DFT results

[r2SCAN+rVV10] OH-covered a-SiO₂ with 4.1 OH nm⁻², reaction O-H* + SiMe3(NEt2) → O-SiMe2(NEt2)* + CH4 (first ligand exchange), 1.45 nm² supercell (remark: one patch of a glass that a learned potential made): H-C distance at the transition state (a bond that the reaction forms) = 1.26 Å, Si-O distance at the transition state (a bond that the reaction forms) = 3.18 Å, O-H distance at the transition state (a bond that the reaction breaks) = 1.41 Å, Si-C distance at the transition state (a bond that the reaction breaks) = 2.12 Å, lower bound on the transition state's imaginary frequency = 670 cm-1